DFT results

| Formula | Space group | System | lab value | Theory | Formation enthalpy [eV atom⁻¹] |
|---|---|---|---|---|---|
| HBO2 | P212121 | - | HBO2 (phase not stated): formation enthalpy = -794.25 kJ/mol (298.15 K) | DFT (PBEsol) | -1.96 |
| K₂MgTi₅O₁₂ | No. 38 | - | - | DFT (r2SCAN) | -3.14 |
| Li5Al3Si2P2 | P-4m2 | - | - | hybrid DFT (HSE06) | -0.54 |
| KCrSnSe₄ | No. 6 | - | - | r2SCAN+rVV10 | -0.87 |
| BiHgSn2F4 | P-1 | no spin | - | DFT (r2SCAN) | -1.73 |
| Ca₂ThTe₄ | No. 65 | - | - | DFT (r2SCAN) | -1.70 |
| ScNb2B4C | R-3m | - | - | DFT (PBEsol) | -0.85 |
| Ag₂ScInS₄ | No. 166 | - | - | r2SCAN+rVV10 | -0.98 |
| ordered Sn₀.₅Ge₀.₅I₂ | No. 11 | - | - | rev-vdW-DF2 | -0.39 |
| LaPaN₂Se | No. 99 | - | - | DFT (r2SCAN) | -2.05 |
| CrO₃ | No. 40 | - | formation enthalpy = -584 kJ/mol (orthorhombic) | DFT (r2SCAN) | -1.64 |
| Pd₃AgH | No. 221 | - | - | DFT (r2SCAN) | -0.08 |